Computed values

According to HSE06, LiCa₄B₃N₆ (Im-3m) has a calculated smallest valence-to-conduction band separation at the same k-point of 4.22 eV.
At the HSE06 level, K₃PdF₅ (C2/m) shows a calculated smallest valence-to-conduction band separation at the same k-point of 3.72 eV.
According to HSE06, Li₂BiSeBr₃ (P3m1) has a calculated smallest valence-to-conduction band separation at the same k-point of 2.15 eV.
According to HSE06, K₃B₆O₁₀Br (R3m) has a calculated smallest valence-to-conduction band separation at the same k-point of 6.65 eV.
At the HSE06 level, Ge₂ON₂ (Pbcn) shows a calculated smallest valence-to-conduction band separation at the same k-point of 4.41 eV.
At the HSE06 level, NaInSe₂ (R-3m) shows a calculated smallest valence-to-conduction band separation at the same k-point of 2.11 eV.
At the HSE06 level, CaAl₂P₂ (R-3m) shows a calculated smallest valence-to-conduction band separation at the same k-point of 2.35 eV.
According to HSE06, Cs₂Sr₂BiAs (P4mm) has a calculated smallest valence-to-conduction band separation at the same k-point of 1.53 eV.